First-principles data

GGA-PBEsol gives GaAlO3 in R-3 a relative permittivity ε_r (electronic contribution, averaged over directions) of 3.771, a direction-averaged n(0) of 1.942 and a Δn (n_e − n_o) of -0.013.